DFT results

crystal & system & functional & remark & result \\
\hline
glassy InGaZnO4 & O atom (bonded to 2 In and 1 Zn; 2.78 Å from the defect) at interstitial H (charge -1; as H on metal; nearest metals Ga at 1.6 Å, Ga at 2.1 Å, Zn at 3.3 Å, In at 3.3 Å and Ga at 3.3 Å) & LAK on r²SCAN geometries & such values missed their lab check; a learned potential made the glass; usually not the lowest form at this charge & C_Q (e²qQ/h) of ¹⁷O 3.31 MHz \\
α-cristobalite SiO2(101) surface with 4.9 single silanol groups per nm² & surface O atom (bonded to H and Si, and to Al of the adsorbate; donating an H bond to O; 0.1 Å below the adsorbate-free surface's top heavy atom) beside the adsorbed product of the step O-AlMe2* + H → O-AlMe(CH2)* + H2 (earlier: AlMe3 monomer binds at O-H and loses Me as CH4), coverage 0.61 per nm² & r²SCAN+rVV10 & the product may have lower forms & interatomic distance between bonded O and H atoms 0.98 Å; interatomic distance between bonded O and Si atoms 1.68 Å; O–Al bond length to the adsorbate 1.99 Å; hydrogen-bond distance from the donated H to the O acceptor 2.16 Å \\